Computed values

Task: estimate the HSE06+SOC result for the antimony impurity occupying silicon site 1 in plane 4, surrounded by 4 Si, at an amorphous Pt0.50Si0.50 contact on silicon (sample 1).
Answer: energy change on segregation from the bulk -0.734 eV and electron Schottky barrier shift ΔφBn -1.20 eV